At the DFT (r2SCAN) level, cubic titanium copper aluminum nitride Ti3CuAl2N (space group Fd-3m) shows a field gradient Vzz (N) of -0.43 ×10²¹ V/m², a field gradient's asymmetry (N) of 0.00, a quadrupole coupling size (N) of 0.212 MHz and a highest NQR line (N) of 0.159 MHz.